Calculated properties

r2SCAN+rVV10 predicts that the point defect B$_{\mathrm{Si}}$ (next to 4 Sn) in ordered Sn$_{0.5}$Ge$_{0.1}$Si$_{0.4}$ [Cm, no. 8] (1-in-12 replacement) has a calculated width of the largest electronic gap close to E$_F$ of 0.519 eV and a calculated electronic gap between occupied and empty levels of 0.000 eV.
r2SCAN gives the (001) surface of Ca$_3$GaIn [Cmcm, no. 63] (10.5 Å thick) a work function of 3.09 eV.
HSE06 gives a neutral C interstitial in Ba5InAl5 [P-6m2] (33-atom cell) a D(E) averaged from about 0.4 eV below to about 0.4 eV above E$_F$ of 0.525 states/eV per atom.
AM05 gives the (110) surface of MoTaW$_2$ [Fm$\bar{3}$m, no. 225] (9.0 Å thick) (remark: doubtful: it includes the strain energy of another functional's geometry) a specific surface energy of 3.47 J/m².
optB88-vdW predicts that Ni3Cu2 [R-3m] has a D(E) averaged from about 0.2 eV below to about 0.2 eV above E$_F$ of 1.108 states/eV per atom, a spin polarization around the Fermi energy of -64.69 % and a largest single-site spin moment (m$_{max}$) of 0.595 μ_B.
r2SCAN gives the point defect Sn$_{\mathrm{Al}}$ (next to 1 As and 3 P) in Al$_2$AsIn$_2$P$_3$ [P3m1, no. 156] (1-in-8 replacement) (remark: doubtful: the moment doesn't fit the electron count, so bands are partly filled on this k-mesh) a total spin magnetic moment of the cell of 0.556 μ_B and a largest single-site spin moment (m$_{max}$) of 0.096 μ_B.
PBEsol predicts that the (11$\bar{2}$0) surface of Fe$_4$Ni$_3$Pt [R3m, no. 160] (6.4 Å thick) (remark: doubtful: the cells may differ in a second way, such as a distortion that only some of them made, so their differences needn't come from the stated change) has a largest single-site spin moment (m$_{max}$) of 3.017 μ_B.
HSE06 predicts that GeHfO$_8$SiTi [Imm2, no. 44] (remark: doubtful: the cell and its end members may not have kept one structure) has a ΔH$_{mix}$ relative to HfTiGe$_2$O$_8$ (Imm2) and HfTiSi$_2$O$_8$ (Imm2) of 2.639 meV/atom.